Simulation summary

When ordered Sn0.5Si0.125Ge0.375 [P3m1] ((0001)-plane biaxial strain: +3%, cell clamped out of plane) is calculated with GFN1-xTB (tight binding), the E(ε) − E(0) is 22.57 meV atom⁻¹ and the average of the two in-plane principal stresses (tension taken as positive) is 3.970 GPa.
We ran Stillinger-Weber (force field) on Cd3ZnSe4 [P3m1] (-0.75% biaxial strain in the (0001) plane) and found that its E(ε) − E(0) is 1.152 meV atom⁻¹ and its average of the two in-plane principal stresses (tension taken as positive) is -0.941 GPa.